We ran r²SCAN on In₃Rh₄Ta (P4/mmm) and found that its Drude plasma energy ħΩ_p is 4.54 eV, its v_F,rms is 4.97 ×10⁵ m/s, its ρ_0λ product is 13.9 ×10⁻¹⁶ Ω m², its minimum unscreened plasma frequency is 4.10 eV, its max. plasma freq. is 5.32 eV and its ρλ product along the best axis is 12.4 ×10⁻¹⁶ Ω m².
We ran r²SCAN on TiZr₃Hf₃N₈ (R3̄m) and found that its Drude plasma energy ħΩ_p is 5.40 eV, its v_F,rms is 7.55 ×10⁵ m/s and its ρ_0λ product is 13.7 ×10⁻¹⁶ Ω m².
We ran r²SCAN on Ru₃Ta₂Li (P4/mmm) and found that its Drude plasma energy ħΩ_p is 4.86 eV, its v_F,rms is 7.20 ×10⁵ m/s, its ρ_0λ product is 15.6 ×10⁻¹⁶ Ω m², its minimum unscreened plasma frequency is 4.42 eV, its max. plasma freq. is 5.06 eV and its ρλ product along the best axis is 14.5 ×10⁻¹⁶ Ω m².
We ran r²SCAN on Nb₃O (R3̄c) and found that its Drude plasma energy ħΩ_p is 3.45 eV, its v_F,rms is 3.30 ×10⁵ m/s, its ρ_0λ product is 14.5 ×10⁻¹⁶ Ω m², its minimum unscreened plasma frequency is 2.95 eV, its max. plasma freq. is 3.67 eV and its ρλ product along the best axis is 12.9 ×10⁻¹⁶ Ω m².
We ran r²SCAN on Ga₆Pt₃Ca (P2₁/m) and found that its Drude plasma energy ħΩ_p is 4.24 eV, its v_F,rms is 5.59 ×10⁵ m/s, its ρ_0λ product is 17.0 ×10⁻¹⁶ Ω m², its minimum unscreened plasma frequency is 2.48 eV, its max. plasma freq. is 5.95 eV and its ρλ product along the best axis is 8.96 ×10⁻¹⁶ Ω m².
When CuPd₃Sr₂ (R3̄m) is calculated with r²SCAN, the Drude plasma energy ħΩ_p is 3.91 eV, the v_F,rms is 5.48 ×10⁵ m/s, the ρ_0λ product is 18.8 ×10⁻¹⁶ Ω m², the minimum unscreened plasma frequency is 3.77 eV, the max. plasma freq. is 4.18 eV and the ρλ product along the best axis is 16.8 ×10⁻¹⁶ Ω m².
When Au₅La₄Ge₂ (P2/m) is calculated with r²SCAN, the Drude plasma energy ħΩ_p is 2.98 eV, the v_F,rms is 3.96 ×10⁵ m/s, the ρ_0λ product is 23.5 ×10⁻¹⁶ Ω m², the minimum unscreened plasma frequency is 1.93 eV, the max. plasma freq. is 3.68 eV and the ρλ product along the best axis is 16.5 ×10⁻¹⁶ Ω m².
We ran r²SCAN on Ti4Nb3Pt2 (P-3m1) and found that its Drude plasma energy ħΩ_p is 3.40 eV, its v_F,rms is 3.62 ×10⁵ m/s, its ρ_0λ product is 16.9 ×10⁻¹⁶ Ω m², its minimum unscreened plasma frequency is 2.90 eV, its max. plasma freq. is 3.62 eV and its ρλ product along the best axis is 14.7 ×10⁻¹⁶ Ω m².